DFT results

DFT-HSE06 predicts that Na1 O6 Sb1 Ti2 in P4mm, No. 99 has a calculated Eg of 3.16 eV. DFT-r2SCAN predicts that Ca2Pd3InGe4 in P-4m2 has a calculated Eg of 0.00 eV. DFT-HSE06 gives Rb2MnInI6 (rubidium manganese indium iodide) in P-1, No. 2 a calculated Eg of 0.00 eV. DFT-HSE06 gives AgV4S8 (silver vanadium sulfide) in F-43m, No. 216 a calculated Eg of 0.00 eV. DFT-r2SCAN predicts that Ge1 N2 S1 Zr4 in P-6m2, No. 187 has a calculated Eg of 0.00 eV. DFT-HSE06 predicts that NaLaCr2O8 in I-4m2 has a calculated Eg of 3.70 eV. DFT-HSE06 predicts that C12H12GdNaO12 in C2221, No. 20 has a calculated Eg of 3.78 eV. DFT-HSE06 predicts that Br1 Ca3 Cl5 in Cmmm, No. 65 has a calculated Eg of 6.45 eV. DFT-HSE06 gives KAg2BiCl6 (potassium silver bismuth chloride) in R3, No. 146 a calculated Eg of 3.95 eV. DFT-HSE06 gives Cs3Cr2Cl9 (cesium chromium chloride) in P63/mmc, No. 194 a calculated Eg of 4.09 eV. DFT-HSE06 predicts that Br2 Cl1 K3 in P-3m1, No. 164 has a calculated Eg of 5.78 eV. r2SCAN+rVV10 gives C18H17N3O in P21, No. 4 a calculated Eg of 2.90 eV.